Calculations on trigonal Te (P3121) (+0.75% uniaxial strain along [11-20]) with PBE+D3(BJ) yield a softest optical mode frequency at q = 0 (negative if unstable) of 78.25 1/cm.

Calculations on ScYN2 (C2) with PBE yield a softest optical mode frequency at q = 0 (negative if unstable) of 79.13 1/cm.

Calculations on ordered Al0.75In0.25P (P-43m) with GFN1-xTB (tight binding) yield a softest optical mode frequency at q = 0 (negative if unstable) of 78.93 1/cm.

With r2SCAN, we obtain for Bi1 Mn1 (P63/mmc) a softest optical mode frequency at q = 0 (negative if unstable) of 74.68 1/cm.

With PBE+D3(BJ), we obtain for WMoS2Se2 (P-6m2) (+0.5% biaxial strain in the (0001) plane) a softest optical mode frequency at q = 0 (negative if unstable) of 29.47 1/cm.

Calculations on GaP (P63mc) (on the lattice of GaAs) with PBEsol yield a softest optical mode frequency at q = 0 (negative if unstable) of 82.33 1/cm.

Calculations on Ag1 K5 Se3 (P-62m) ((0001) in-plane biaxial strain of -0.75%) with PBEsol yield a softest optical mode frequency at q = 0 (negative if unstable) of 14.33 1/cm.

With PBEsol, we obtain for O3 Pb1 Zr1 (Amm2) a softest optical mode frequency at q = 0 (negative if unstable) of -69.70 1/cm.

Calculations on In5ScN6 (P31m) with PET-OMat-S (machine-learned potential) yield a softest optical mode frequency at q = 0 (negative if unstable) of 94.72 1/cm.

With PBEsol, we obtain for NiAs-type MgTe (P63/mmc) (+2% biaxial strain in the (10-10) plane, other dimensions held) a softest optical mode frequency at q = 0 (negative if unstable) of 86.27 1/cm, a relative permittivity ε_r (electronic contribution, averaged over directions) of 9.091 and a direction-averaged n(0) of 3.015.

With PET-OMat-S (machine-learned potential), we obtain for Cl4 Co1 Li2 (Cmmm) (+1.6% uniaxial deformation along [100]) a softest optical mode frequency at q = 0 (negative if unstable) of 99.23 1/cm.

Calculations on stannite Cu2HgSiTe4 with LDA yield a softest optical mode frequency at q = 0 (negative if unstable) of 33.08 1/cm.

With PBE, we obtain for a sheet of Bi1 S4 Sb1 Sn1 a softest optical mode frequency at q = 0 (negative if unstable) of 28.11 1/cm.

With PET-MAD-S 1.6 (machine-learned potential), we obtain for TiSiC2 (P3m1) (-1% uniaxial strain along [0001]) a softest optical mode frequency at q = 0 (negative if unstable) of 240.9 1/cm.

Calculations on F6 La1 Sc1 (P2/m) with PET-MAD-S 1.6 (machine-learned potential) yield a softest optical mode frequency at q = 0 (negative if unstable) of -185.3 1/cm.

Calculations on Ta2NbC3 (Amm2) with SevenNet-0 (machine-learned potential) yield a softest optical mode frequency at q = 0 (negative if unstable) of 56.45 1/cm.